Calculated properties

orthorhombic CaCr$_{2}$S$_{4}$ in Pnma, no. 62, (100)-oriented surface by DFT-r2SCAN -> VBM depth below vacuum 4.65 eV
hexagonal NbSi$_{2}$N$_{4}$ in P6$_{3}$/mmc, no. 194, (0001)-oriented surface by DFT-r2SCAN -> VBM depth below vacuum 5.85 eV
orthorhombic Cs$_{2}$AuBi in Cmme, no. 67, (001)-oriented surface by DFT-r2SCAN -> VBM depth below vacuum 2.45 eV
triclinic BiSbCl$_{8}$ in P-1, no. 2, (001)-oriented surface by r2SCAN+rVV10 -> VBM depth below vacuum 8.13 eV